First-principles data

V4OF11 [P1]; r²SCAN+U and HSE06; total (electronic + ionic) dielectric constant: 6.7
TiSn2O6 [P42/mnm]; r2SCAN meta-GGA; total (electronic + ionic) dielectric constant: 23.3